First-principles data

With vdW-DF, we obtain for ZrOS [P3m1] an electron effective mass m* of 1.41 m_0.